Calculated properties

formula  space group  system  theory  remark  result  experimental value
(110)-oriented tetragonal ordered Rb0.5Na0.5F surface  P4/mmm, tetragonal  t_film = 10.6 Å  PBEsol  -  surface energy 0.03 J/m²  -
ScInN2  P4/mmm  Ge substituting for N (next to 2 In and 4 Sc), 1 in 16  PBE  doubtful: the moment doesn't fit the electron count, so bands are partly filled on this k-mesh  net spin moment of the cell 0.555 μB; largest spin moment on one atom 0.087 μB  -
tetragonal InH2F  P4/mmm, tetragonal  S_F, 1 in every 8 substituted  PBEsol  -  substitution energy 4.06 eV  -
(100)-oriented orthorhombic Co3Pd surface  Imm2, orthorhombic  t_film = 3.9 Å  PBEsol  -  magnetic moment 1.50 μB per atom  -
trigonal Ge5Si7  P3m1, trigonal  Ge_Si[0] (site 4 of 7), supercell of 48 atoms  PBE  -  mean outward shift of the defect site's first shell of neighbours 0.038 Å; largest shift of a host atom 0.047 Å  -
AlCu  -  slab cut parallel to the (100) plane, slab thickness of about 11 Å  PBEsol  -  lattice constant a 3.639 Å; lattice constant b 7.651 Å; mean distance to the nearest neighbour 2.543 Å; height between the outermost atoms 9.848 Å  -
cubic ordered Si0.25Ge0.75C  P-43m, cubic  -  PBE0  -  calculated band gap 3.40 eV  -
trigonal Sc2O3 (scandium oxide)  P-3m1, trigonal  (11-20) surface, t_film = 10.1 Å  r2SCAN  -  electron affinity 1.53 eV  -
orthorhombic NiSi (nickel monosilicide)  Pmmn, orthorhombic  (001) surface, t_film = 18.7 Å  LDA  -  work function 4.76 eV  NiSi (Pnma): work function 4.82 eV
rock-salt rubidium bromide  -  V_Br[0], supercell of 32 atoms  PBE  -  largest spin moment on one atom 0.009 μB  -
hexagonal Sc2V  P-6m2, hexagonal  -  PBE  -  density of states within about 0.2 eV of the Fermi level 1.013 states/eV per atom; mean Fermi velocity 2.772 10⁵ m/s; spin polarisation near the Fermi level -45.13 %; largest spin moment on one atom 1.287 μB  -
tetragonal BaPbTi2O6  I4mm, tetragonal  In_Ti, 1 in every 6 substituted  PBE  -  calculated widest gap near the Fermi level 1.878 eV; calculated gap between filled and empty levels 0.000 eV  -